Simulation summary

Calculations on Mo on Ga's site in wurtzite GaN [P63mc] (charge +2, spin 1/2, about Cs symmetry) with DD-PBE0 on HSE06 geometries yield a N↑ − N↓ summed over all Ga atoms of 0.09 electrons, a N↑ − N↓ summed over all Mo atoms of 0.74 electrons and a N↑ − N↓ summed over all N atoms of 0.17 electrons.

Calculations on the Liᵢ-Li_{Ga} associate in β-gallia (defect charge 0, S = 1/2, Ga position (4 × O, d_avg = 1.84 Å), ~C1 point symmetry) with HSE06 (remark: a lower, rearranged state exists) yield a N↑ − N↓ summed over all Ga atoms of -0.02 electrons, a N↑ − N↓ summed over all Li atoms of 0.00 electrons and a N↑ − N↓ summed over all O atoms of 1.02 electrons.